DFT results

| compound | system | method | remark | result |
|---|---|---|---|---|
| hydroxylated α-Al₂O₃(0001) surface bearing 15.3 bridging OH per nm² | reaction O-H* + Zr(MeCp)2Me(OMe) → O-Zr(MeCp)2(OMe)* + CH4 (first ligand exchange), slab area 1.37 nm² per cell | rev-vdW-DF2//r2SCAN+rVV10 | r2SCAN+rVV10 missed its lab check on barriers; a higher saddle may lie on the way; a lower path may exist; crowded by its periodic images | E(TS) − E(adsorbed reactants) 1.63 eV; TS energy relative to isolated reactants 0.74 eV; back-reaction barrier from the surface-bound products 2.65 eV; effective activation barrier E_eff (maximum height of any state above any preceding state, desorption included) 1.63 eV |
| OH/NH-terminated β-Si₃N₄(0001) (6.0 OH/nm², 6.0 NH/nm²) | etch step (*N)2(*NH)SiF + HF(g) → (*N)2SiF2···*NH2 (HF adding across the Si-N back bond (to *NH)), supercell cross-section 1.50 nm² | HSE06-D3(BJ)//r2SCAN+rVV10 with a ωB97M-V cluster correction | r2SCAN+rVV10 missed its lab check on barriers; the surface is metastable, as it has a lower form | E(TS) − E(adsorbed reactants) 1.38 eV |
| bare GaSb(110) | etch step *GaCl + HCl(g) → *GaCl-Cl + H (on 1 Sb) (HCl splitting its H-Cl bond; once the site has reacted with 1 HCl), 1.58 nm² cell | RPBE//r2SCAN+rVV10 | not checked against measurements; a higher saddle may lie on the way; the saddle covers only a later part of the step | E(TS) − E(adsorbed reactants) 0.29 eV; TS energy relative to isolated reactants 0.20 eV |
| bare (101̄0) face of hexagonal wurtzite ZnO | ligand transfer O* + SOBr2 → O-SOBr* + Br*, which hands Br to a top Zn atom (originally bonded to 3 O), 1.34 nm^2 surface supercell | HSE06-D3(BJ)//r2SCAN+rVV10 | not checked against measurements; a higher saddle may lie on the way; a lower path may exist; other bonds change too; the saddle covers only a later part of the step | forward activation energy, relative to the initial state (IS) 0.08 eV; transition state energy with respect to the separated reactants -3.30 eV |
| α-cristobalite SiO2(101) with 4.9 single silanols per nm² | reaction Zr-O-H* + TiCl4 → Zr-O-TiCl3* + HCl (next cycle's ligand exchange; following O-H* + ZrCl4 → O-ZrCl3* + HCl and then O-ZrCl3* + H2O → O-ZrCl2(OH)* + HCl and then O-ZrCl2(OH)* + H2O → O-ZrCl(OH)2* + HCl and then O-ZrCl(OH)2* + H2O → O-Zr(OH)3* + HCl; the grafted Zr is bonded to one O and one OH of the surface), 1.63 nm² cell | r2SCAN+rVV10 | this method missed its lab check on barriers; other bonds change too | E(TS) − E(adsorbed reactants) 1.12 eV; TS energy relative to isolated reactants -0.40 eV; back-reaction barrier from the surface-bound products 0.19 eV; effective activation barrier E_eff (maximum height of any state above any preceding state, desorption included) 1.22 eV |
| (1̄11) facet of HfF₄ | ligand transfer F* + HCl → Cl* + HF, which hands Cl to a top Hf atom (originally bonded to 6 F), 1.78 nm^2 surface supercell | ωB97M-V//r2SCAN+rVV10 | r2SCAN+rVV10 missed its lab check on barriers; the barrier may be largely the molecule's release from another site | forward activation barrier starting from the adsorbed reactant 0.52 eV; transition state energy with respect to the separated reactants 0.05 eV; energy barrier of the back reaction from the adsorbed products 0.19 eV |
| pristine (112̄0) facet of AlN | reaction GeH4(g) → GeH3* + H* (dissociative adsorption; GeH3 goes to the N atom and H to the Al atom) at two bonded surface atoms (bare Al and bare N), slab area 1.07 nm² per cell | HSE06-D3(BJ)//r2SCAN+rVV10 | r2SCAN+rVV10 missed its lab check on barriers | E(TS) − E(adsorbed reactants) 0.62 eV; TS energy relative to isolated reactants -0.13 eV; Ea,rev 1.23 eV |
| hydroxylated bixbyite In₂O₃(111) with 3.4 bridging OH/nm² | reaction O-SnI3* + H2O → O-SnI2(OH)* + HI (co-reactant's ligand exchange; following O-H* + SnI4 → O-SnI3* + HI; the grafted Sn is bonded to one O and one OH of the surface), periodic surface cell, 1.78 nm² | ωB97M-V//r2SCAN+rVV10 | r2SCAN+rVV10 missed its lab check on barriers; a higher saddle may lie on the way; a lower path may exist; the barrier may be largely the molecule's release from another site | surface reaction barrier from the adsorbed reactant, E_act 1.55 eV; ETS relative to separated reactants 0.49 eV; reverse barrier height with respect to the products in their adsorbed state 0.19 eV; ΔE‡_overall, largest rise from any state to a subsequent one, desorption step included 1.84 eV |
| hydroxylated β-Ga₂O₃(010) surface (5.8 terminal OH nm⁻², 5.8 bridging OH nm⁻²) | reaction O-GaCl2* + H2O → O-GaCl(OH)* + HCl (co-reactant's ligand exchange; following O-H* + GaCl3 → O-GaCl2* + HCl; the grafted Ga is bonded to one O and two OH of the surface), periodic surface cell, 1.37 nm² | HSE06-D3(BJ)//r2SCAN+rVV10 | r2SCAN+rVV10 missed its lab check on barriers; the barrier may be largely the molecule's release from another site; the saddle may be that of another motion | surface reaction barrier from the adsorbed reactant, E_act 1.25 eV; ETS relative to separated reactants 0.46 eV; reverse barrier height with respect to the products in their adsorbed state 0.56 eV |
| Si(100) (2×1) surface with two H per dimer, one on each dimer atom | reaction Si-H* + NiCp2 → Si-Ni(C5H5)* + CpH (ligand exchange on a hydrogen-ended surface), periodic surface cell, 1.18 nm² | rev-vdW-DF2//r2SCAN+rVV10 | not checked against measurements; a spin crossing wasn't calculated; its electronic state is in doubt | activation energy (largest minimum-to-saddle rise) 0.72 eV; ETS relative to separated reactants 0.24 eV; reverse reaction barrier measured from an intermediate 0.70 eV |
| bare TiN film surface, (100) orientation | reaction B2H6 → H* + B2H5* (dissociative adsorption), periodic surface cell, 1.16 nm² | r2SCAN+rVV10 | this method missed its lab check on barriers; a lower path may exist | surface reaction barrier from the adsorbed reactant, E_act 1.56 eV; ETS relative to separated reactants 1.02 eV; Ea,rev 0.45 eV; overall activation energy, largest rise from any state to a later one 1.56 eV |
| clean cobalt (0001) surface | reaction AlMe2* → AlMe* + Me* (further dissociation; following AlMe3 → AlMe2* + Me*; the grafted Al is bonded to three Co of the surface), periodic surface cell, 0.84 nm² | r2SCAN+rVV10 | not checked against measurements | activation energy relative to the initial point of the path 0.09 eV; Ea,rev 0.51 eV |
| otherwise clean Ge(001)-2×1 | reaction C3H7* → H* + C3H6(g) (β-hydride elimination; the group's β H atom goes to a surface Ge atom that is two bonds from its site) at the two atoms of one dimer (Ge-C3H7 and Ge-H), 2.56 nm² cell | RPBE//r2SCAN+rVV10 | not checked against measurements | ΔE‡ 1.57 eV; reverse barrier height with respect to the products in their adsorbed state 0.44 eV; ΔE‡_overall, largest rise from any state to a subsequent one, desorption step included 1.57 eV |
| a-Nb₂O₅ | reaction Nb-O + NH3 → Nb-NH2 + H-O of one molecule with one Nb-O bond, at one Nb–O–Nb linkage of 110°, 1.86 Å breaking bond selected for a low-energy final state, target Nb bonded to 5 O, leaving O to 2 Nb | r2SCAN+rVV10 | barely checked against measurements; a learned potential made the glass; other bonds change too; probably about 0.2 eV too low, to judge by coupled cluster on molecules; the search is unsure in glasses with a metal; the attacked bond doesn't fully break | transition-state energy above the molecule's lowest state beside the bond 1.11 eV |
| GaN(0001) (0.75 ML NH₂ + 0.25 ML NH₃, occupying all Ga top sites) | etch step *Ga + *NH2 + HI(g) → *Ga-I + NH3(g) (HI turning NH2 into NH3), 1.05 nm^2 surface supercell | RPBE//r2SCAN+rVV10 | not checked against measurements; a higher saddle may lie on the way; the polar slab has an unscreened field; the saddle covers only a later part of the step; the saddle may be that of another motion | forward activation energy, relative to the initial state (IS) 1.01 eV; transition state energy with respect to the separated reactants 0.40 eV |
| fluorinated TiO₂ anatase (001) with on-top F at 4.7 per nm² | etch step *TiF + HCl(g) → *TiF-Cl + H (on 1 O) (HCl splitting its H-Cl bond), 1.28 nm^2 surface supercell | ωB97M-V//r2SCAN+rVV10 | not checked against measurements; a higher saddle may lie on the way; the saddle covers only a later part of the step | forward activation barrier starting from the adsorbed reactant 0.42 eV; transition state energy with respect to the separated reactants 0.06 eV; overall energy barrier (largest energy rise from any state to any later state) 0.42 eV |
| fluorinated rutile SnO2(110), with 9.3 F per nm² | ligand transfer F* + TiCl4 → Cl* + TiFCl3, which hands Cl to a top Sn atom (originally bonded to 5 O and 1 F), 1.29 nm² cell | RPBE//r2SCAN+rVV10 | r2SCAN+rVV10 missed its lab check on barriers; a higher saddle may lie on the way; sensitive to the slab's thickness | forward activation barrier starting from the adsorbed reactant 0.64 eV; transition state energy with respect to the separated reactants 1.19 eV; energy barrier of the back reaction from the adsorbed products 0.98 eV |
| clean InAs(001)-β2(2×4) | reaction Zn(C2H5)2(g) → ZnC2H5* + C2H5* (dissociative adsorption; ZnC2H5 goes to the As atom and C2H5 to the In atom) at a threefold atom at the trench's edge and the dimer atom that it bears (bare In and bare As), periodic surface cell, 2.96 nm² | r2SCAN+rVV10 | this method missed its lab check on barriers | surface reaction barrier from the adsorbed reactant, E_act 0.38 eV; ETS relative to separated reactants -0.70 eV; Ea,rev 0.51 eV; overall activation energy, largest rise from any state to a later one 0.38 eV |
| Ru(0001) with 1.0 I/nm² on the terrace | etch step *RuI + *I → RuI2(g) (the Ru is an adatom, and takes I from the terrace), 1.01 nm^2 surface supercell | rev-vdW-DF2//r2SCAN+rVV10 | not checked against measurements; its electronic state is in doubt; the initial surface has a lower form | kinetic barrier 0.10 eV |
| diamond(100)-(2×1) with 1 H per dimer carbon (2 per dimer) | etch step (*C)2(*CH)CH + HF(g) → (*C)(*CH)CHF + *CH (HF breaking the C-C back bond), supercell cross-section 1.01 nm² | HSE06-D3(BJ)//r2SCAN+rVV10 | r2SCAN+rVV10 missed its lab check on barriers | E(TS) − E(adsorbed reactants) 4.67 eV; TS energy relative to isolated reactants 4.56 eV; Ea,rev 1.10 eV; overall activation energy (maximum energy increase from any state to any subsequent state) 4.67 eV |
| amorphous La2Si2O7 | reaction La-O + CH3OH → La-OCH3 + H-O of one molecule with one La-O bond, at the bond with the lowest transition state found | r2SCAN+rVV10 | barely checked against measurements; a learned potential made the glass; probably about 0.2 eV too low, to judge by coupled cluster on molecules; the search is unsure in glasses with a metal; the molecule may have easier ways to react | transition-state energy above the molecule's lowest state beside the bond 0.43 eV |
| InSb (110) surface, otherwise clean | reaction H2(g) + CH3* → H* + CH4(g) (exchange with a surface group; the molecule's H atom bonds to the surface group's C atom, and the rest of the molecule stays on the surface) at a surface In atom, neighbouring Sb site occupied by H, cell area 1.80 nm² | HSE06-D3(BJ)//r2SCAN+rVV10 | not checked against measurements | surface reaction barrier from the adsorbed reactant, E_act 1.42 eV; ETS relative to separated reactants 1.31 eV; reverse barrier height with respect to the products in their adsorbed state 1.69 eV; ΔE‡_overall, largest rise from any state to a subsequent one, desorption step included 1.42 eV |
| hydroxylated (1̄11) surface of monoclinic HfO₂, bearing 2.3 terminal and 2.3 bridging OH groups per square nanometre | reaction CoCp(CO)2 → Co(C5H5)(CO)* + CO (neutral ligand's displacement), periodic surface cell, 1.31 nm² | rev-vdW-DF2//r2SCAN+rVV10 | not checked against measurements; a spin crossing wasn't calculated; its electronic state is in doubt; the barrier may be largely the molecule's release from another site | surface reaction barrier from the adsorbed reactant, E_act 1.52 eV; ETS relative to separated reactants 0.75 eV; reverse barrier height with respect to the products in their adsorbed state 0.39 eV |
| (0001) facet of LaF₃ | ligand transfer F* + ZrCl4 → Cl* + ZrFCl3, which hands Cl to a top La atom (originally bonded to 9 F), 1.33 nm^2 surface supercell | RPBE//r2SCAN+rVV10 | r2SCAN+rVV10 missed its lab check on barriers; a higher saddle may lie on the way; a lower path may exist | forward activation barrier starting from the adsorbed reactant 0.27 eV; transition state energy with respect to the separated reactants 0.26 eV; energy barrier of the back reaction from the adsorbed products 0.56 eV; max_(i<j) (Ej − Ei) along the reaction path, including desorption 0.27 eV |